First-principles data

palladium indium silicide Pd7InSi2 (I4/mmm), neutral silicon vacancy (V(Si)), Si-rich by r2SCAN → formation energy 2.63 eV